r2SCAN gives CuGaHf2(110) (space group Fm-3m, #225) (4.6 Å slab) a density of states within about 0.2 eV of the Fermi level of 1.281 states/eV per atom.
TM gives the (0001) surface of Ni3Sn-type La3Al (space group P63/mmc) (8.1 Å film) a density of states within about 0.2 eV of the Fermi level of 1.238 states/eV per atom.
r²SCAN+rVV10 predicts that CIn2Ni6(111) (space group Fm-3m, #225) (4.3 Å slab) has a density of states within about 0.2 eV of the Fermi level of 0.414 states/eV per atom.
r²SCAN+rVV10+SOC predicts that AlHf2Si2 (space group Immm, #71) has a density of states within about 0.2 eV of the Fermi level of 0.378 states/eV per atom.
BLYP gives Pt4Si(100) (space group P4/nmm, #129) (7.9 Å slab) (remark: doubtful) a density of states within about 0.2 eV of the Fermi level of 0.679 states/eV per atom.
BEEF-vdW gives HfInNTi(10-10) (space group P-3m1, #164) (8.2 Å slab) a density of states within about 0.2 eV of the Fermi level of 0.851 states/eV per atom.
r2SCAN gives Nb3Rh(110) (space group Fm-3m, #225) (6.8 Å slab) a density of states within about 0.2 eV of the Fermi level of 1.042 states/eV per atom.
LDA predicts that the (11-20) surface of Hf2AsP (space group P63/mmc) (3.7 Å film) has a density of states within about 0.2 eV of the Fermi level of 0.491 states/eV per atom.
HSEsol predicts that AlCaPt2Sc (space group I-4m2, #119) has a density of states within about 0.2 eV of the Fermi level of 0.397 states/eV per atom.
PBEsol gives Mo3Nb2Ta (space group Amm2, #38) a density of states within about 0.2 eV of the Fermi level of 0.632 states/eV per atom.
v2-sregTM predicts that Ga2HfY2(100) (space group P4/mbm, #127) (7.3 Å slab) has a density of states within about 0.2 eV of the Fermi level of 1.094 states/eV per atom.
PBEsol gives MgPd2(100) (space group Pnma, #62) (10.9 Å slab) a density of states within about 0.2 eV of the Fermi level of 0.479 states/eV per atom.
PBEsol predicts that Ca3N3W(0001) (space group P63/m, #176) (10.0 Å slab) has a density of states within about 0.2 eV of the Fermi level of 0.450 states/eV per atom.
r2SCAN gives Nb3WC4 (space group R-3m) a density of states within about 0.2 eV of the Fermi level of 0.356 states/eV per atom.
r2SCAN predicts that AgCu9(110) (space group Pmmm, #47) (6.3 Å slab) (remark: doubtful) has a density of states within about 0.2 eV of the Fermi level of 0.280 states/eV per atom.
vdW-DF3-opt1 predicts that the (100) surface of SrGaBi (space group Pnma) (12.5 Å film) has a density of states within about 0.2 eV of the Fermi level of 0.354 states/eV per atom.
r2SCAN gives CrIr5 (space group P4/mmm, #123) a density of states within about 0.2 eV of the Fermi level of 0.878 states/eV per atom.
r2SCAN predicts that GeTi2(100) (space group P4/nmm, #129) (11.0 Å slab) has a density of states within about 0.2 eV of the Fermi level of 1.198 states/eV per atom.
HSE12 gives a (101)-oriented film of Au5Co (~11 Å thick ({331} of the parent cubic lattice), outermost Au replaced by Zn) a density of states within about 0.2 eV of the Fermi level of 0.248 states/eV per atom, a spin polarisation near the Fermi level of -14.72 % and a largest spin moment on one atom of 2.481 μB.
MVS predicts that CrNi2(001) (space group I4/mmm, #139) (21.3 Å slab) has a density of states within about 0.2 eV of the Fermi level of 1.184 states/eV per atom.
vdW-DF-cx gives Au4Bi3Sn2(110) (space group C2/m, #12) (7.9 Å slab) a density of states within about 0.2 eV of the Fermi level of 0.369 states/eV per atom.
r2SCAN gives B2Mn2Zr(100) (space group I4/mmm, #139) (11.8 Å slab) a density of states within about 0.2 eV of the Fermi level of 0.498 states/eV per atom, a spin polarisation near the Fermi level of -0.30 % and a largest spin moment on one atom of 3.650 μB.
HSE12 predicts that HfPd4Zn5(110) (space group P4/mmm, #123) (8.7 Å slab) has a density of states within about 0.2 eV of the Fermi level of 0.377 states/eV per atom.
r²SCAN+D4 gives Al3Ga2Mg2 (space group C2/m, #12) a density of states within about 0.2 eV of the Fermi level of 0.264 states/eV per atom.
r2SCAN predicts that the (110) surface of HfZrAuAg (space group P4mm) (9.8 Å film) has a density of states within about 0.2 eV of the Fermi level of 0.657 states/eV per atom.
HSE06 predicts that Ag8Ge(100) (space group I4/mmm, #139) (17.2 Å slab) has a density of states within about 0.2 eV of the Fermi level of 0.258 states/eV per atom.
PBEsol predicts that Ag2Cu5 (space group R-3m) has a density of states within about 0.2 eV of the Fermi level of 0.289 states/eV per atom, a shear modulus (Hill average) of 45.86 GPa, a Young's modulus (Hill average) of 124.6 GPa, an elastic constant C11 of 226.2 GPa, an elastic constant C12 of 116.0 GPa and an elastic constant C13 of 100.1 GPa.
HSE06 gives Ni2Ti3W(101) (space group P4/mmm, #123) (11.7 Å slab) a density of states within about 0.2 eV of the Fermi level of 0.681 states/eV per atom.
r2SCAN gives Hf5Ru6Zr(010) (space group Cmmm, #65) (13.6 Å slab) a density of states within about 0.2 eV of the Fermi level of 0.515 states/eV per atom.
r²SCAN-L gives Ag2AlLa8(110) (space group C2/m, #12) (14.8 Å slab) a density of states within about 0.2 eV of the Fermi level of 1.238 states/eV per atom.
PBEsol predicts that the (100) surface of TiMoCu (space group P4/nmm) (7.8 Å film) has a density of states within about 0.2 eV of the Fermi level of 0.976 states/eV per atom.
PBEsol predicts that Ag3F2Se (space group Immm, #71) has a density of states within about 0.2 eV of the Fermi level of 0.238 states/eV per atom, a shear modulus (Hill average) of 6.07 GPa, a Young's modulus (Hill average) of 17.68 GPa, a Poisson's ratio (Hill average) of 0.457, a longitudinal speed of sound in a polycrystal of 3.199 km/s and a transverse speed of sound in a polycrystal of 0.902 km/s.